Computed values

[DFT-r2SCAN] tetragonal LaMgSb2 [P4/nmm]: magnetization M = 0.10 μ_B/atom
[r²SCAN+rVV10] triclinic Mo3ReSb4O4F36 [P1] (remark: the magnetic order is undecided): magnetization M = 0.02 μ_B/atom
[r²SCAN+rVV10] AgZn2F5 [Cmcm]: magnetization M = 0.00 μ_B/atom
[OFR2] rhombohedral Ni3Se8 [R-3]: magnetization M = 0.06 μ_B/atom
[r²SCANh] trigonal La12Ag3InGe4S28 [P3]: magnetization M = 0.00 μ_B/atom
[HSE06+D3] HgGeB4C16N16 [P-3m1]: magnetization M = 0.00 μ_B/atom
[DFT-r2SCAN] tetragonal ordered Mg0.8Hg0.2S [I4/m]: magnetization M = 0.00 μ_B/atom
[DFT-r2SCAN] cubic La3Ag3As4 [I-43d]: magnetization M = 0.00 μ_B/atom
[HSE06+D3] tetragonal Rb2TiBr4F2 [I4/mmm]: magnetization M = 0.00 μ_B/atom
[PBE0] rhombohedral Zr7GeV16O56 [R-3]: magnetization M = 0.00 μ_B/atom
[r²SCANh] Y4GeTe4 [C2/m]: magnetization M = 0.00 μ_B/atom
[DFT-HSE06] monoclinic Cd4SiS6 [Cc]: magnetization M = 0.00 μ_B/atom
[DFT-PBEsol] hexagonal Hf4Zr6Ga3Sb3 [P-62m]: magnetization M = 0.00 μ_B/atom
[DFT-r2SCAN] Sc6MnRu5 [Immm]: magnetization M = 0.00 μ_B/atom
[DFT-r2SCAN] orthorhombic ZrTiIr [Pnma]: magnetization M = 0.00 μ_B/atom
[DFT-r2SCAN] orthorhombic V3CSe [Cmcm] (remark: the magnetic order is undecided): magnetization M = 0.18 μ_B/atom
[r²SCAN+rVV10] cubic ordered Cs1.875Rb0.125TaI6 [F-43m]: magnetization M = 0.11 μ_B/atom
[DFT-HSE06] tetragonal Zr8Ge7MoO32 [I-4] (remark: the magnetic order is undecided): magnetization M = 0.04 μ_B/atom
[DFT-r2SCAN] FeSi-type rhenium monosilicide: magnetization M = 0.00 μ_B/atom
[DFT-r2SCAN] tetragonal FeCoPd6 [P4/mmm]: magnetization M = 0.95 μ_B/atom
[rev-vdW-DF2] orthorhombic InGaS3 [Cmc21]: magnetization M = 0.00 μ_B/atom
[DFT-r2SCAN] rhombohedral ZrGa8C7 [R-3m]: magnetization M = 0.00 μ_B/atom
[DFT-r2SCAN] trigonal Fe2Si3 [P-3m1]: magnetization M = 0.00 μ_B/atom
[DFT-r2SCAN] rhombohedral PrYMg6 [R-3m] (remark: 4f moments left out): magnetization M = 0.00 μ_B/atom